Computed values

HSE06 with spin-orbit coupling where it matters, averaged at 300 K, over all directions gives Tl5Cd8Te5F11 [P-4m2] (carriers: holes) a mean hole mass in HSE06 of 1.04 mₑ.